Computed values

With DFT-r2SCAN, we obtain for O6 Pd1 Sr2 Y1 [#225] a reflectance (450 nm) of 20 %, a reflectance (550 nm) of 15 %, a reflectance (633 nm) of 12 % and a reflectance (650 nm) of 12 %.
Calculations on L10 PtHg with DFT-r2SCAN yield a reflectance (450 nm) of 48 %, a reflectance (550 nm) of 50 %, a reflectance (633 nm) of 56 % and a reflectance (650 nm) of 56 %.
With DFT-r2SCAN, we obtain for Ag2 Au1 Ga1 Y4 [#166] a reflectance (450 nm) of 41 %, a reflectance (550 nm) of 43 %, a reflectance (633 nm) of 44 % and a reflectance (650 nm) of 45 %.
With DFT-r2SCAN, we obtain for ordered ScSe$_{0.8}$S$_{0.2}$ [#71] a reflectance (450 nm) of 5 %, a reflectance (550 nm) of 50 %, a reflectance (633 nm) of 64 % and a reflectance (650 nm) of 66 %.
With DFT-r2SCAN, we obtain for C1 Ga1 Mn1 Mo1 [#187] a reflectance (450 nm) of 47 %, a reflectance (550 nm) of 45 %, a reflectance (633 nm) of 52 % and a reflectance (650 nm) of 53 %.
With r2SCAN+rVV10, we obtain for Sn2SeS [R-3m] a reflectance (450 nm) of 64 %, a reflectance (550 nm) of 60 %, a reflectance (633 nm) of 58 % and a reflectance (650 nm) of 57 %.
Calculations on CaPt2ZnGa [I-4m2] with DFT-r2SCAN yield a reflectance (450 nm) of 52 %, a reflectance (550 nm) of 53 %, a reflectance (633 nm) of 59 % and a reflectance (650 nm) of 60 %.
Calculations on Ni7SnP2 [I4/mmm] with DFT-r2SCAN yield a reflectance (450 nm) of 50 %, a reflectance (550 nm) of 54 %, a reflectance (633 nm) of 57 % and a reflectance (650 nm) of 58 %.